Calculated properties

* Sc7Rh2Se2 (Imm2), (010) surface, 7.0 Å film: HSE density of electronic states g(E) within roughly 0.2 eV on either side of the Fermi level 0.712 states/eV per atom
* MnAu₂Ga(110) surface (Fm3̄m), t_film = 6.7 Å: optPBE-vdW density of electronic states g(E) within roughly 0.2 eV on either side of the Fermi level 0.481 states/eV per atom, spin polarization near E_F -21.86 %, largest local spin magnetic moment μ_spin 3.973 Bohr magnetons
* CaMgAu₂ (R3̄m): PBEsol+D3(BJ) density of electronic states g(E) within roughly 0.2 eV on either side of the Fermi level 0.458 states/eV per atom, mean carrier speed at the Fermi energy 7.553 10⁵ m/s
* Cu₈In (I4/mmm): HSE density of electronic states g(E) within roughly 0.2 eV on either side of the Fermi level 0.240 states/eV per atom
* ordered CoIn₀.₂Al₀.₈(110) surface (P4/mmm), t_film = 8.0 Å: BEEF-vdW density of electronic states g(E) within roughly 0.2 eV on either side of the Fermi level 0.817 states/eV per atom
* Ta₄Rh₅(100) surface (I4/mmm), t_film = 8.4 Å: r2SCAN+SOC density of electronic states g(E) within roughly 0.2 eV on either side of the Fermi level 0.816 states/eV per atom
* IrNiCuAl, (110) film, about 8 Å thick, with Co for the outermost Al: r²SCAN density of electronic states g(E) within roughly 0.2 eV on either side of the Fermi level 0.633 states/eV per atom, spin polarization near E_F -56.07 %, largest local spin magnetic moment μ_spin 2.291 Bohr magnetons
* GdAgSi (P-62m): GGA-PBEsol density of electronic states g(E) within roughly 0.2 eV on either side of the Fermi level 0.183 states/eV per atom, spin polarization near E_F -6.63 %, Hill-averaged shear modulus G_H 55.53 GPa, Hill Young's modulus E_H 139.7 GPa, elastic stiffness coefficient c11 153.6 GPa, elastic stiffness coefficient c12 56.34 GPa
* Nb₂Ru₃In (P4/mmm): HSE density of electronic states g(E) within roughly 0.2 eV on either side of the Fermi level 0.661 states/eV per atom
* Sc₂GaTe (Cmcm): MS0 density of electronic states g(E) within roughly 0.2 eV on either side of the Fermi level 0.660 states/eV per atom
* SrMgAg(100) surface (P4/nmm), t_film = 6.8 Å: GGA-PBEsol density of electronic states g(E) within roughly 0.2 eV on either side of the Fermi level 0.703 states/eV per atom
* HfPt₃Pd₄(100) surface (Immm), t_film = 9.8 Å: r2SCAN+SOC density of electronic states g(E) within roughly 0.2 eV on either side of the Fermi level 0.876 states/eV per atom